DFT results

Nb9Se in C2/m was studied in r2SCAN+rVV10, where its formation energy from the elements equals -0.2 eV atom⁻¹.

Within r2SCAN+rVV10, rhombohedral U$_{2}$AsP in No. 166 is found to have a formation energy from the elements of -1.2 eV atom⁻¹.

Within r2SCAN, triclinic Na$_{5}$B$_{3}$O$_{6}$(C$_{2}$O$_{4}$) in No. 2 is found to have a formation energy from the elements of -2.0 eV atom⁻¹.

WB3P5 in P63mc was studied in r2SCAN, where its formation energy from the elements equals -0.4 eV atom⁻¹.

Within r2SCAN, orthorhombic PbFeO(BO$_{3}$) in No. 62 is found to have a formation energy from the elements of -1.9 eV atom⁻¹.

Within PBE, Y3BeB5 in P-62m is found to have a formation energy from the elements of -0.5 eV atom⁻¹.

NaAuTe in P63/mmc was studied in r2SCAN+rVV10, where its formation energy from the elements equals -0.6 eV atom⁻¹.

orthorhombic CoFe$_{2}$Se$_{4}$ in No. 63 was studied in r2SCAN, where its formation energy from the elements equals -0.3 eV atom⁻¹.

Within r2SCAN, tetragonal CsOs$_{2}$P$_{2}$ in No. 139 is found to have a formation energy from the elements of -0.5 eV atom⁻¹.

Within r2SCAN, T2-phase Ta$_{5}$GeB$_{2}$ is found to have a formation energy from the elements of -0.7 eV atom⁻¹.

Within r2SCAN, MgS in P42/mnm is found to have a formation energy from the elements of -1.6 eV atom⁻¹. Measurements on MgS (Fm-3m) find a formation enthalpy of -346 kJ/mol (298.15 K).

Within r2SCAN, hexagonal Fe$_{4}$SiP in No. 174 is found to have a formation energy from the elements of -0.3 eV atom⁻¹.

Within r2SCAN+U, monoclinic K$_{2}$ScCrO$_{4}$ in No. 10 is found to have a formation energy from the elements of -2.6 eV atom⁻¹.

Within r2SCAN+rVV10, rhombohedral PoTe in No. 146 is found to have a formation energy from the elements of 0.0 eV atom⁻¹.

monoclinic LaY$_{3}$Be$_{2}$O$_{8}$ in No. 4 was studied in r2SCAN, where its formation energy from the elements equals -3.5 eV atom⁻¹.

NpIr2Si2 in I4/mmm was studied in r2SCAN, where its formation energy from the elements equals -1.0 eV atom⁻¹.